Simulation summary

When the (11-20) surface of MgHg3Te4 (space group R3m) (11.5 Å film) is calculated with r²SCAN, the ionization potential is 5.27 eV.

We ran SevenNet-0 (machine-learned potential) on Ir4In2EuGe4 (space group #121) and found that its mean atomic volume is 19.7 Å³ per atom.

When U2Ni3Al (space group P63/mmc) is calculated with LDA (remark: doubtful: it includes the strain energy of another functional's geometry), the formation enthalpy is -0.27 eV per atom.

We ran HISS on GaFeCaO4 (space group #63) and found that its calculated max. energy gap near EF is 5.146 eV, its calculated ε(lowest unoccupied) − ε(highest occupied) is 5.146 eV and its maximum spin magnetic moment on a single atom is 4.023 μB.

When the (100) surface of TaCo3 (space group I4/mmm) (5.4 Å film) is calculated with HSE06, the net magnetization is 1.19 μB per atom.

We ran r²SCAN+SOC on GaAgSr2 (space group #38) and found that its calculated VBM–CBM gap is 0.00 eV.

We ran PBEsol on a S-for-Se substitution (next to 3 Pd) in Pd2PtTe4Se2 (space group #8) (substituted fraction x = 1/6) and found that its substitutional energy is 0.20 eV.

We ran r²SCAN on a Pd-for-Ir substitution in Al2Co5Ir (space group #38) (substituted fraction x = 1/4) (remark: doubtful: the cells may differ in a second way, such as a distortion that only some of them made, so their differences needn't come from the stated change) and found that its density of states N(E) averaged over approximately EF ± 0.4 eV is 0.852 states/eV per atom, its degree of spin polarisation around EF is -67.29 %, its net spin magnetisation per cell is 32.91 μB and its maximum spin magnetic moment on a single atom is 1.837 μB.